First-principles data

RPBE//rev-vdW-DF2 run on adsorbed AlHCl₂ on W(110) (remark: the same calculation in rev-vdW-DF2 missed its lab check on binding energies) finished: free energy of adsorption with harmonic vibrational contributions at 200 °C and 10 Pa = -0.85 eV, free energy of adsorption with harmonic vibrational contributions at 300 °C and 10 Pa = -0.59 eV, free energy of adsorption with harmonic vibrational contributions at 400 °C and 10 Pa = -0.34 eV
rev-vdW-DF2 run on SiH3Cl adsorbed on Si-terminated Mo5Si3(110) (remark: this method missed its lab check on binding energies) finished: free energy of adsorption with harmonic vibrational contributions at 200 °C and 10 Pa = -0.11 eV, free energy of adsorption with harmonic vibrational contributions at 300 °C and 10 Pa = 0.14 eV, free energy of adsorption with harmonic vibrational contributions at 400 °C and 10 Pa = 0.38 eV
rev-vdW-DF2 run on cyclo[C(CH2CH3)CH2CH2CHCHCH] adsorbed on Ru(10-15) (remark: this method missed its lab check on binding energies) finished: free energy of adsorption with harmonic vibrational contributions at 200 °C and 10 Pa = -1.79 eV, free energy of adsorption with harmonic vibrational contributions at 300 °C and 10 Pa = -1.49 eV, free energy of adsorption with harmonic vibrational contributions at 400 °C and 10 Pa = -1.20 eV
rev-vdW-DF2 run on adsorbed cyclo[CH₂CH₂CH₂CH₂CH₂CH₂] on the Ru/Si-terminated CsCl-type RuSi(110) surface (remark: this method missed its lab check on binding energies) finished: free energy of adsorption with harmonic vibrational contributions at 200 °C and 10 Pa = 0.55 eV, free energy of adsorption with harmonic vibrational contributions at 300 °C and 10 Pa = 0.78 eV, free energy of adsorption with harmonic vibrational contributions at 400 °C and 10 Pa = 1.01 eV
r²SCAN+rVV10//rev-vdW-DF2 run on N₂H₄ on the mixed hafnium/nitrogen-terminated HfN (100) surface (remark: the same calculation in rev-vdW-DF2 missed its lab check on binding energies; the program warned about an electronic state) finished: free energy of adsorption with harmonic vibrational contributions at 200 °C and 10 Pa = -0.30 eV, free energy of adsorption with harmonic vibrational contributions at 300 °C and 10 Pa = -0.05 eV, free energy of adsorption with harmonic vibrational contributions at 400 °C and 10 Pa = 0.21 eV
RPBE//rev-vdW-DF2 run on Al(CH₃)Cl₂ on the mixed aluminum/iridium-terminated IrAl (110) surface (remark: the same calculation in rev-vdW-DF2 missed its lab check on binding energies) finished: free energy of adsorption with harmonic vibrational contributions at 200 °C and 10 Pa = 0.41 eV, free energy of adsorption with harmonic vibrational contributions at 300 °C and 10 Pa = 0.67 eV, free energy of adsorption with harmonic vibrational contributions at 400 °C and 10 Pa = 0.93 eV
RPBE//rev-vdW-DF2 run on O₂ on Si-terminated h-MoSi₂(101̄1) (remark: the same calculation in rev-vdW-DF2 missed its lab check on binding energies) finished: free energy of adsorption with harmonic vibrational contributions at 200 °C and 10 Pa = -1.01 eV, free energy of adsorption with harmonic vibrational contributions at 300 °C and 10 Pa = -0.77 eV, free energy of adsorption with harmonic vibrational contributions at 400 °C and 10 Pa = -0.53 eV
rev-vdW-DF2 run on Si(CH3)3(OC(CF3)(CHC(CF3)(O))) adsorbed on Ir(111) (remark: this method missed its lab check on binding energies) finished: free energy of adsorption with harmonic vibrational contributions at 200 °C and 10 Pa = -0.45 eV, free energy of adsorption with harmonic vibrational contributions at 300 °C and 10 Pa = -0.10 eV, free energy of adsorption with harmonic vibrational contributions at 400 °C and 10 Pa = 0.24 eV
RPBE//rev-vdW-DF2 run on adsorbed CO on Co(0001) (remark: the same calculation in rev-vdW-DF2 missed its lab check on binding energies) finished: free energy of adsorption with harmonic vibrational contributions at 200 °C and 10 Pa = -0.09 eV, free energy of adsorption with harmonic vibrational contributions at 300 °C and 10 Pa = 0.13 eV, free energy of adsorption with harmonic vibrational contributions at 400 °C and 10 Pa = 0.36 eV
optB88-vdW//rev-vdW-DF2 run on C₂H₄ on Al-terminated θ-CuAl₂(001) (remark: the same calculation in rev-vdW-DF2 missed its lab check on binding energies) finished: free energy of adsorption with harmonic vibrational contributions at 200 °C and 10 Pa = -0.02 eV, free energy of adsorption with harmonic vibrational contributions at 300 °C and 10 Pa = 0.23 eV, free energy of adsorption with harmonic vibrational contributions at 400 °C and 10 Pa = 0.48 eV
rev-vdW-DF2 run on SiHF3 adsorbed on Si-terminated TaSi2(10-12) (remark: this method missed its lab check on binding energies; some starts fell apart, so it may be short-lived) finished: free energy of adsorption with harmonic vibrational contributions at 200 °C and 10 Pa = 0.86 eV, free energy of adsorption with harmonic vibrational contributions at 300 °C and 10 Pa = 1.07 eV, free energy of adsorption with harmonic vibrational contributions at 400 °C and 10 Pa = 1.28 eV
r²SCAN+rVV10//rev-vdW-DF2 run on CH₂NH on Mo/N-terminated β-Mo₂N(001) (remark: the same calculation in rev-vdW-DF2 missed its lab check on binding energies) finished: free energy of adsorption with harmonic vibrational contributions at 200 °C and 10 Pa = -1.41 eV, free energy of adsorption with harmonic vibrational contributions at 300 °C and 10 Pa = -1.13 eV, free energy of adsorption with harmonic vibrational contributions at 400 °C and 10 Pa = -0.86 eV